Simulation summary

tetragonal Ca5ZnIn4 [P4/mmm] by DFT (r2SCAN) => ΔHf -0.51 eV/atom
tetragonal La6MgAg [I4/mmm] by DFT (r2SCAN) => ΔHf -0.09 eV/atom
cubic RbTl4F12 [Im-3m] by DFT (r2SCAN) => ΔHf -2.10 eV/atom
tetragonal CaAu4Cd2 [I4/mmm] by DFT (r2SCAN) => ΔHf -0.49 eV/atom